Calculated properties

GLLB-SC run on Ti₃N₄ [C2/m], lattice parameters set to Hf₃N₄ values finished: calculated E_g (direct) = 1.838 eV
HISS run on BaMg₂SeS₂ [Immm], ε_[001] = +3%, uniaxial finished: calculated E_g (direct) = 3.059 eV
LDA run on rock-salt ZrC [Fm-3m] finished: density of states within about 0.2 eV of the Fermi energy = 0.156 states/eV per atom, mean carrier speed at the Fermi energy = 5.567 10⁵ m/s
PBEsol0 run on ZnCdAl₂As₂O₂ [P2₁] finished: polycrystalline shear wave velocity = 2.475 km s⁻¹, θ_D^el = 321.2 K
PBEsol run on Rb2NaInCl4 [P2/m] finished: ε_s = 11
optB86b-vdW run on WIr₅ [Cmmm] finished: volume = 15 Å³ per atom
r²SCAN run on Sn₅SSeTe₃ [Cm] finished: compression modulus = 31 GPa
MACE-MPA-0 (machine-learned potential) run on CsMgAuSeS [C2/m] finished: compression modulus = 15 GPa
r²SCAN run on Sn2Pb3Se6 [C2], on the lattice of Sn2Ge3Se6 finished: mean NN distance = 2.797 Å, Pb-site bond length averaged over the 6 nearest neighbours = 2.934 Å
r²SCAN+SOC run on Cs₂SbF₅ [Cmcm] (remark: doubtful: it includes the strain energy of another functional's geometry) finished: formation enthalpy = -2.8 eV atom⁻¹
r²SCAN run on Zr₂Ge [P4/nmm] finished: formation enthalpy = -0.7 eV atom⁻¹
BEEF-vdW run on 4H-ZnS [P6₃mc], ε_[0001] = +1%, uniaxial finished: energy difference ΔE with respect to the unstrained lattice = 0.623 meV/atom, uniaxial tensile stress (negative in compression) = 1.127 GPa
PBEsol run on K₂ThSb₂ [P3̄m1] finished: compression modulus = 19 GPa
LDA (VWN) run on La2PtAg [P4/mmm] finished: density of states within about 0.2 eV of the Fermi energy = 1.016 states/eV per atom, mean carrier speed at the Fermi energy = 4.061 10⁵ m/s
r²SCAN+D3(BJ) run on Ca₂Pd₃Sn₂ [R3m] finished: density of states within about 0.2 eV of the Fermi energy = 0.536 states/eV per atom
r²SCAN run on Mg₂CdZn₂O₅ [Imm2] finished: a-axis lattice constant = 3.289 Å, unit-cell edge length b = 3.293 Å, c = 23.27 Å, density = 4.900 g/cm^3, mean NN distance = 1.995 Å